Simulation summary

crystal & symmetry & case & functional & remark & result \\
\hline
TiTa$_2$W$_8$ & - & slab model of the (001) surface, film thickness ~14 Å, plane indexed on the ordered lattice & DFT (r2SCAN) & - & computed bandgap energy 0.0 eV \\
GeSeTe & P3m1 & sheet, 1 layer & r2SCAN+D3(BJ) & - & electronic DOS in a window of about ±0.2 eV centered on the Fermi energy 0.437 states/eV per atom \\
Ba2AgAuAs2 & P-6m2 & - & r2SCAN+SOC & - & electronic DOS in a window of about ±0.2 eV centered on the Fermi energy 0.020 states/eV per atom \\
Pb$_4$SnSSe$_4$(100) surface & C2/m, No. 12 & d$_{slab}$ = 12.3 Å & DFT (LDA) & doubtful: it includes the strain energy of another functional's geometry & E$_{surf}$ 0.5 J m-2 \\
Mg$_2$ZnCdS$_3$Se & P4/mmm, No. 123 & - & PET-OMat-S (machine-learned potential) & - & E$_f$ -0.9 eV per atom \\
cesium hydrosulfide(101) surface & I4/m, No. 87 & d$_{slab}$ = 6.0 Å & DFT (r2SCAN) & - & E$_{surf}$ 0.2 J m-2 \\
La3Pt9ZnB2 & P-3m1 & N substituting for B, 1 in 4 & DFT-PBEsol & - & electronic DOS in a window of about ±0.4 eV centered on the Fermi energy 0.257 states/eV per atom \\
Ba3O & Cmme & (110) surface, 9.0 Å film & SevenNet-0 (machine-learned potential) & - & E$_{surf}$ 0.2 J m-2 \\